DFT results

Within GGA-PBEsol, a nanosheet of BP is found to have a valence band maximum below the vacuum level of 5.17 eV.
Within HSE06@PBE, a nanosheet of GeS<sub>2</sub> is found to have a valence band maximum below the vacuum level of 6.29 eV.
Within HSE06@PBE, a nanosheet of SSeSn (both in-plane lattice constants changed by +0.75%) is found to have a valence band maximum below the vacuum level of 6.66 eV.
A sheet of HfPtSe2Te2 was studied in r²SCAN (remark: doubtful), where its valence band maximum below the vacuum level equals 4.94 eV.
A nanosheet of Bi<sub>2</sub>SnTe<sub>4</sub> (lattice fixed to that of GeBi<sub>2</sub>Te<sub>4</sub>) was studied in MS2, where its valence band maximum below the vacuum level equals 4.86 eV.
A sheet of SnSe was studied in r²SCAN, where its valence band maximum below the vacuum level equals 4.26 eV.
A nanosheet of OPb (both in-plane lattice constants changed by +1%) was studied in HSE, where its valence band maximum below the vacuum level equals 5.12 eV.
Within PBE+SOC, a sheet of ZrS2 (on the lattice of ZrSe2) is found to have a valence band maximum below the vacuum level of 6.51 eV.